DFT results

The band of the O-H stretch of OH bonded to Si (2 modes per cell) on amorphous SiO2 with 4.1 OH per nm² (1.5 nm² cell) was studied in r²SCAN+rVV10 (remark: such values missed their lab check in r2SCAN+rVV10; one small patch, and a learned potential made the glass), where its mean harmonic wavenumber weighted by IR intensity equals 3846 cm-1, its Morse-estimated fundamental ν_01 equals 3660 cm-1 and its harmonic vibrational frequency upon H-to-D isotopic substitution equals 2801 cm-1.